Calculated properties

1. monoclinic Y₅Pt₂O₁₂(11-2) (space group C2/m, No. 12): DFT-r2SCAN work function 5.38 eV
2. Hf₂AlN MAX phase(10-10) (space group P6₃/mmc, No. 194): DFT-r2SCAN work function 3.75 eV
3. orthorhombic Li₂LaAu(102) (space group Pmmn, No. 59): DFT-r2SCAN work function 3.06 eV
4. orthorhombic Hf₅ZnSnSb₂(110) (space group Cmcm, No. 63): DFT-r2SCAN work function 4.29 eV
5. omega-RuCu₂Al₇(112): DFT-r2SCAN work function 4.22 eV
6. rhombohedral Ge₃Te₄(01-15) (space group R-3m, No. 166): r2SCAN+rVV10 work function 4.65 eV
7. monoclinic TaMoC(31-1) (space group C2/m, No. 12): DFT-r2SCAN work function 4.36 eV
8. monoclinic GeMoO₄(20-1) (space group C2/m, No. 12): DFT-r2SCAN work function 5.18 eV